{"formula": "Al2O3 on gallium-terminated (001) GaAs", "case": "As atom (bonded to 4 Ga at 2.45 to 2.46 Å; 7.6 Å into the GaAs from the interface) in a stack", "xc": "PBEsol ΔSCF on HSE06 geometries", "remark": "atoms' shifts narrowly missed their lab check; one small model of the interface", "core-level As 3d binding-energy shift (relative to the mean line inside the GaAs) [eV]": 0.00, "initial-state part of the As 3d shift (relative to the mean line inside the GaAs) [eV]": 0.00, "final-state (screening) part of the As 3d shift (relative to the mean line inside the GaAs) [eV]": 0.00}
{"formula": "dissociation of gaseous SiOF2⁺ into SiF2 and O⁺", "xc": "ωB97M-V//ωB97X-D3(BJ)", "remark": "not checked against measurements", "dissociation energy at 0 K [eV]": 7.34}
{"formula": "gas-phase dissociative ionization e⁻ + Ru(CO)4(SMe2) → Ru(CO)4⁺ + Me2S + 2 e⁻", "xc": "r²SCAN-D4//ωB97X-D3(BJ)", "remark": "not checked against measurements", "thermochemical threshold energy at 0 K [eV]": 8.89}
{"formula": "activated complex in the gas-phase protolytic reaction between Ga(C2H5)3 and HCl that yields Ga(C2H5)2Cl and C2H6", "case": "singlet reaction channel", "xc": "ωB97X-D3(BJ)", "magnitude of the imaginary frequency [cm-1]": 819, "total Hirshfeld charge on the first reactant's atoms [e]": 0.06}
{"formula": "densified a-SiO2", "case": "one NH3 molecule, at one supercell's bottleneck, ringed by 6 Si and 6 O atoms and centred 2.05 Å from the nearest atom of the empty host, with a closest H–O contact of 1.70 Å", "xc": "r²SCAN+rVV10", "remark": "the glass is a bond-switching model; a lower path may be missing", "length of the hop over the barrier [Å]": 3.4, "largest net move of an atom of the glass in the hop over the barrier [Å]": 0.6, "barrier of that single hop from its shallower side (at coarser settings) [eV]": 1.00, "barrier of that single hop from its deeper side (at coarser settings) [eV]": 1.20}
{"formula": "gaseous NiCl2(NH3)", "case": "name: amminedichloronickel", "xc": "ωB97X-D3(BJ)", "zero-point energy [eV]": 1.116, "highest harmonic wavenumber [cm-1]": 3620}
{"formula": "isolated system of one neutral niobium atom and one neutral rhodium atom", "case": "head-on approach along the lowest potential curve found, at the stated c.m. energy", "xc": "scalar-relativistic LDA", "remark": "not checked against measurements", "distance of closest approach (at 1 eV) [Å]": 1.583, "distance of closest approach (at 3 eV) [Å]": 1.548, "distance of closest approach (at 10 eV) [Å]": 1.460, "distance of closest approach (at 30 eV) [Å]": 1.319, "distance of closest approach (at 100 eV) [Å]": 1.110, "distance of closest approach (at 300 eV) [Å]": 0.902}
{"formula": "gaseous silicon difluoride (SiF2)", "case": "F atom (bonded to Si; one of 2 alike), isolated molecule", "xc": "r²SCAN ΔSCF on r²SCAN+rVV10 geometries", "core-level F 1s binding energy (from the vacuum level, calibrated to one measured line) [eV]": 693.21, "core-level F 1s binding-energy shift (relative to F bonded to H in gaseous HF) [eV]": -1.10, "initial-state part of the F 1s shift (relative to F bonded to H in gaseous HF) [eV]": 0.48, "final-state (screening) part of the F 1s shift (relative to F bonded to H in gaseous HF) [eV]": -1.58}
{"formula": "side-chain bond scission in cyclo[C(CH(CH3)2)CHCHC(CH3)(O)CHCH]* to form cyclo[C(C(CH3)2)CHCHC(CH3)(O)CHCH]* and H* on Ru(10-11)", "xc": "harmonic transition-state theory on rev-vdW-DF2", "remark": "this method missed its lab check on barriers", "log10 of the forward rate constant in s⁻¹ (200 °C)": 11.5, "log10 of the forward rate constant in s⁻¹ (300 °C)": 11.7, "log10 of the forward rate constant in s⁻¹ (400 °C)": 11.8, "log10 of the backward rate constant in s⁻¹ (300 °C, per site at unit coverages)": 7.1}
{"formula": "3-atom copper nucleus on clean WC(0001) (W-terminated)", "case": "minimum-energy configuration found, non-reacted with the surface", "xc": "PBEsol", "remark": "the same calculation in r2SCAN+rVV10 missed its lab check", "binding energy per atom against isolated adatoms (positive if bound) [eV]": 0.18, "energy to detach one atom as an isolated adatom [eV]": 0.44, "energy per atom relative to the bulk metal [eV]": 0.15, "binding energy per atom against free atoms (positive if bound) [eV]": 3.92}
{"formula": "amorphous InGaZnO_x (In/Ga/Zn molar ratio 2/1/2)", "case": "O atom (bonded to 3 In and 1 Zn at 2.01 to 2.20 Å), pristine, quenched model 2", "xc": "LAK on r²SCAN geometries", "remark": "such values missed their lab check; a learned potential made the glass", "quadrupole coupling C_Q of ¹⁷O [MHz]": -0.72}
{"formula": "bare Si0.5Ge0.5(100), with buckled dimers (p(2×2))", "case": "recoil ejection of Si from the surface, kick along the outward normal to the Si atom, which has 2 Si-Ge and 1 Si-Si bonds to the surface and lies 0.90 Å below the highest atom, 1.22 nm² cell at 0 K, one trajectory after a recoil of 6.718 eV", "xc": "r²SCAN molecular dynamics", "force pulling the Si back (at 88.49 fs) [eV/Å]": 0.56, "force pulling the Si back (at 116.31 fs) [eV/Å]": 0.33, "force pulling the Si back (at 156.06 fs) [eV/Å]": 0.21}